Formula & Case & Theory & Remark & Result \\
\hline
bare 2×2-reconstructed Si(111) containing adatoms and rest atoms, following bromine adsorption to 7.8 × 10¹⁴ cm⁻² & reaction 1/2 Br2(g) → Br(surface), lateral cell area of 1.53 nm² & HSE06//r²SCAN+rVV10 & r2SCAN+rVV10 missed its lab check on metals; a rebuilt layer, which a real surface needn't reach & ΔE$_{r}$ averaged over coverage from 0 to this value -2.13 eV; ΔE$_{r}$ averaged over the coverage interval starting at 5.2 nm⁻² and ending at this coverage -1.95 eV \\
clean Ru(10$\bar{1}$0) surface after uptake of 17.4 Cl atoms/nm² & reaction HCl(g) → Cl(surface) + 1/2 H2(g), lateral cell area of 0.92 nm² & RPBE//r²SCAN+rVV10 & r2SCAN+rVV10 missed its lab check; a rebuilt layer, which a real surface needn't reach; its electronic state is in doubt; r2SCAN+rVV10's magnetism here may be an artefact & ΔE$_{r}$ averaged over coverage from 0 to this value -0.08 eV \\
initially bare ZrN(100) after replacing 2.4 N per nm² with O & reaction N(surface) + H2O(g) + 1/2 H2(g) → O(surface) + NH3(g), lateral cell area of 0.84 nm² & rev-vdW-DF2//r²SCAN+rVV10 & not checked against measurements & ΔE$_{r}$ averaged over coverage from 0 to this value -0.33 eV; ΔE$_{r}$ averaged over the coverage interval starting at 1.2 nm⁻² and ending at this coverage -0.28 eV \\
clean Pd(100) surface after uptake of 3.3 Cl atoms/nm² & reaction 1/2 Cl2(g) → Cl(surface), lateral cell area of 1.21 nm² & rev-vdW-DF2//r²SCAN+rVV10 & r2SCAN+rVV10 missed its lab check; its electronic state is in doubt; r2SCAN+rVV10's magnetism here may be an artefact & ΔE$_{r}$ averaged over coverage from 0 to this value -2.06 eV; ΔE$_{r}$ averaged over the coverage interval starting at 0.8 nm⁻² and ending at this coverage -2.05 eV \\
Ge(100)-(2×1), with one H on each dimer atom, after adsorbing 0.8 HF per nm² & reaction HF(g) → HF(surface, split or whole), 1.28 nm² cell & HSE06//r²SCAN+rVV10 & r2SCAN+rVV10 missed its lab check on metals; a rebuilt layer, which a real surface needn't reach & ΔE$_{r}$ averaged over coverage from 0 to this value -0.11 eV \\
clean Mo(211) surface after uptake of 1.0 Br atoms/nm² & reaction 1/2 Br2(g) → Br(surface), lateral cell area of 0.97 nm² & rev-vdW-DF2//r²SCAN+rVV10 & r2SCAN+rVV10 missed its lab check; r2SCAN+rVV10's magnetism here may be an artefact & ΔE$_{r}$ averaged over coverage from 0 to this value -3.00 eV \\
surface formed by adsorbing HCl on bare Cu$_{2}$O(111) at an areal density of 9.7 nm⁻² & reaction HCl(g) → HCl(surface, split or whole), lateral cell area of 1.24 nm² & HSE06//r²SCAN+rVV10 & not checked against measurements; a rebuilt layer, which a real surface needn't reach & ΔE$_{r}$ averaged over coverage from 0 to this value -1.39 eV; ΔE$_{r}$ averaged over the coverage interval starting at 7.3 nm⁻² and ending at this coverage -1.23 eV \\
initially bare GaN(10$\bar{1}$0), after replacing 2.0 N per nm² by 3 Br each & reaction N(surface) + 3/2 Br2(g) → 3 Br(surface) + 1/2 N2(g), lateral cell area of 0.99 nm² & r²SCAN+rVV10 & not checked against measurements & ΔE$_{r}$ averaged over coverage from 0 to this value -5.14 eV \\
originally adsorbate-free diamond(100) with rows of non-buckled dimers in 2×1 order, with 11.9 Cl nm⁻² added by adsorption & reaction 1/2 Cl2(g) → Cl(surface), lateral cell area of 1.01 nm² & HSE06//r²SCAN+rVV10 & r2SCAN+rVV10 missed its lab check on metals; r2SCAN+rVV10's magnetism here may be an artefact & ΔE$_{r}$ averaged over coverage from 0 to this value -1.19 eV; ΔE$_{r}$ averaged over the coverage interval starting at 7.9 nm⁻² and ending at this coverage 0.29 eV \\
Cl-covered GaAs(110) at a coverage of 13.3 Cl atoms/nm², starting from the clean surface & reaction Cl(g) → Cl(surface), lateral cell area of 1.35 nm² & HSE06//r²SCAN+rVV10 & r2SCAN+rVV10 missed its lab check on metals; a rebuilt layer, which a real surface needn't reach & ΔE$_{r}$ averaged over coverage from 0 to this value -2.75 eV \\
N/CoSi$_{2}$(111) (Si-Co-Si trilayer termination) at 12.8 N nm⁻², from the clean surface & reaction NH3(g) → N(surface) + 3/2 H2(g), lateral cell area of 1.10 nm² & r²SCAN+rVV10 & not checked against measurements; a rebuilt layer, which a real surface needn't reach & ΔE$_{r}$ averaged over coverage from 0 to this value -0.45 eV \\
O/c-TaN(100) (cubic phase) with 10.4 O atoms nm⁻² adsorbed on the originally clean surface & reaction 1/2 O2(g) → O(surface), lateral cell area of 0.77 nm² & rev-vdW-DF2//r²SCAN+rVV10 & not checked against measurements; a lower structure may exist; a rebuilt layer, which a real surface needn't reach; r2SCAN+rVV10's magnetism here may be an artefact; the slab may be too thin; the starting surface has a lower form & ΔE$_{r}$ averaged over coverage from 0 to this value -4.21 eV; ΔE$_{r}$ averaged over the coverage interval starting at 7.8 nm⁻² and ending at this coverage -4.47 eV \\
initially bare NbN(100), after replacing 1.3 N per nm² by 3 F each & reaction N(surface) + 3 HF(g) → 3 F(surface) + NH3(g), lateral cell area of 0.78 nm² & rev-vdW-DF2//r²SCAN+rVV10 & not checked against measurements & ΔE$_{r}$ averaged over coverage from 0 to this value -3.47 eV \\
surface obtained from clean α-Al$_{2}$O$_{3}$(0001) by exchanging 2.9 O/nm² for 2 Cl apiece & reaction O(surface) + 2 HCl(g) → 2 Cl(surface) + H2O(g), lateral cell area of 1.37 nm² & RPBE//r²SCAN+rVV10 & not checked against measurements; a rebuilt layer, which a real surface needn't reach & ΔE$_{r}$ averaged over coverage from 0 to this value -1.64 eV; ΔE$_{r}$ averaged over the coverage interval starting at 0.7 nm⁻² and ending at this coverage -1.52 eV \\
restructured fluorinated hexagonal-La$_{2}$O$_{3}$(0001) slab with F, after exchanging 1.7 O per nm² for 2 F each & reaction O(surface) + 2 HF(g) → 2 F(surface) + H2O(g), lateral cell area of 1.20 nm² & rev-vdW-DF2//r²SCAN+rVV10 & not checked against measurements & ΔE$_{r}$ averaged over coverage from 0 to this value -1.87 eV; ΔE$_{r}$ averaged over the coverage interval starting at 0.8 nm⁻² and ending at this coverage -2.12 eV \\
clean Nb(110) surface after uptake of 3.3 Br atoms/nm² & reaction Br(g) → Br(surface), lateral cell area of 0.92 nm² & RPBE//r²SCAN+rVV10 & r2SCAN+rVV10 missed its lab check & ΔE$_{r}$ averaged over coverage from 0 to this value -3.87 eV \\